First-principles data

Ag2EuBa in Pmn21, orthorhombic was studied in DFT (r2SCAN), where its magnetic moment on the barium atom equals 0.03 Bohr magnetons and its magnetic moment on the europium atom equals 6.91 Bohr magnetons.
Within r2SCAN+U, RuCoMgO6 in P-31c, trigonal is found to have a magnetic moment on the cobalt atom of -0.04 Bohr magnetons and a magnetic moment on the ruthenium atom of 0.71 Bohr magnetons.
InPd6Fe in P4/mmm, tetragonal was studied in DFT (r2SCAN), where its magnetic moment on the iron atom equals 3.58 Bohr magnetons.
PdCs5As2 in P63/mmc, hexagonal was studied in r2SCAN+rVV10, where its magnetic moment on the palladium atom equals 0.27 Bohr magnetons and its magnetic moment on the arsenic atom equals 0.12 Bohr magnetons.
Within DFT (r2SCAN), ScTi2Fe9 in R-3m is found to have a magnetic moment on the scandium atom of -0.50 Bohr magnetons and a magnetic moment on the titanium atom of -1.24 Bohr magnetons.
Co4LaCaAs4 in P4/mmm, tetragonal was studied in DFT (r2SCAN), where its magnetic moment on the lanthanum atom equals 0.04 Bohr magnetons and its magnetic moment on the cobalt atom equals 0.95 Bohr magnetons.
Within r2SCAN+rVV10, PuCe2K2S6 in C2/m, monoclinic is found to have a magnetic moment on the cerium atom of 0.64 Bohr magnetons and a magnetic moment on the plutonium atom of 4.60 Bohr magnetons.
Within r2SCAN+rVV10, PuCuSrSe3 in Cmcm, orthorhombic is found to have a magnetic moment on the copper atom of -0.03 Bohr magnetons and a magnetic moment on the plutonium atom of 4.81 Bohr magnetons.